DFT results

[RPA+ on r²SCAN's orbitals] ZrO2 (zirconium(IV) oxide), Sb_{i} diffusion, monoclinic, q=+5 (remark: r2SCAN's barrier changed by -0.31 eV from the smaller supercell to the larger, so it may not be converged in the cell's size; this method missed its lab check): migration barrier along [1 0 1] = 2.42 eV
[r²SCAN] (01-11) Ru2PtBa6O12Cl2 surface [P-3m1], terminated by O over Ba and BaO2Cl, from the bulk band edges: ionisation energy = 3.75 eV
[r²SCAN] PtGe2 (platinum digermanide) [Pnnm], phosphorus dissolved at low concentration (remark: it replaces Ge): solution energy referenced to the solute chemical potential at saturation = 0.37 eV, volume change = -3.6 Å³ per solute atom
[r²SCAN+rVV10 with HSE06 band edges] AsP [C2/m], C dopant on a P site (C_{P}), in the growth that favours it most (remark: further charges may be stable): formation energy with the Fermi level at midgap = 2.24 eV
[HSE06] Au(SeO3)Cl [P-1], S on O's site, site 2i at 0.09 0.0 0.68: (+2/+1) CTL above the VBM = 0.03 eV, (+2/+1) CTL below the CBM = 2.72 eV, (+1/0) CTL above the VBM = 0.42 eV, donor ionization energy (+1/0) = 2.34 eV
[r²SCAN with HSE06 band edges] wurtzite-stannite HgCu2SiSe4, Hg monovacancy (V_{Hg}) (remark: further charges may be stable): acceptor ionization energy (0/−1) = 0.04 eV, (0/−1) CTL below the CBM = 1.01 eV, (−1/−2) CTL above the VBM = 0.15 eV, (−1/−2) CTL below the CBM = 0.90 eV
[r²SCAN] ScO [Pmmn], (101) surface, ending in 2 O over O: mean tensile surface stress (τ_11 + τ_22)/2 = -0.6 N/m
[DD-RSH-CAM] Bi2Se3 [C2/m], Zr on Bi's site, site 4i at 0.23 0 0.7: (+1/0) CTL above the VBM = 0.80 eV, donor ionization energy (+1/0) = 0.00 eV